1. orthorhombic ErGeIr (space group No. 62): DFT (r2SCAN) mean atoms-in-molecules (AIM) charge on Er 1.64 e, mean atoms-in-molecules (AIM) charge on Ir -1.43 e, mean atoms-in-molecules (AIM) charge on Ge -0.21 e
2. monoclinic BCa2Ru2Si2 (space group No. 12): DFT (r2SCAN) elastic stiffness C11 124 GPa, elastic stiffness C12 59.5 GPa, elastic stiffness C13 51.0 GPa, elastic stiffness C22 196 GPa, elastic stiffness C23 56.0 GPa, elastic stiffness C33 179 GPa
3. triclinic CoMn5O24P6 (space group No. 1): hybrid DFT (HSE06) theoretical bandgap 2.0 eV
4. YAuTe2 (space group Cc): r²SCAN+rVV10 convex hull distance ΔE_hull 91 meV atom⁻¹, crystal binding energy relative to isolated atoms 4.27 eV per atom, mass per unit volume 7.45 g/cm³, formation energy per atom including spin-orbit coupling -0.971 eV per atom